Palladium on the copper site (Pd$_\text{Cu}$) (next to 8 Al, 5 Cu and 1 Ir) in orthorhombic IrCo$_{4}$Cu$_{3}$Al$_{8}$ (#25) (1 in 6) was studied in hybrid DFT (HSE06), where its density of states within about 0.4 eV of the Fermi energy equals 0.235 states/eV per atom, its near-E$_{F}$ spin polarization equals -3.50 %, its cell spin magnetic moment equals 7.649 μ_B and its maximum atom-resolved spin moment equals 1.395 μ_B.
Au substituting for Fe (site 1 of 2) in Fe3Ni (I4/mmm) (1 in 27) was studied in DFT (r2SCAN), where its density of states within about 0.4 eV of the Fermi energy equals 0.646 states/eV per atom, its near-E$_{F}$ spin polarization equals -59.59 %, its cell spin magnetic moment equals 80.07 μ_B and its maximum atom-resolved spin moment equals 3.051 μ_B.
Within DFT (r2SCAN), monoclinic Ca$_{2}$Pd$_{2}$In (#15) is found to have a density of states within about 0.4 eV of the Fermi energy of 0.397 states/eV per atom, a G$_{H}$ of 26.15 GPa, an E$_{VRH}$ of 69.03 GPa, a Poisson's ratio (Voigt–Reuss–Hill average) of 0.320, an aggregate compressional wave velocity V$_{P}$ of 4.089 km s⁻¹ and a transverse elastic wave velocity in the polycrystal of 2.104 km s⁻¹.
Yttrium on the lanthanum site (Y$_\text{La}$) in orthorhombic LaRh$_{2}$P$_{2}$ (#67) (1 in 6) was studied in hybrid DFT (HSE06), where its density of states within about 0.4 eV of the Fermi energy equals 0.315 states/eV per atom.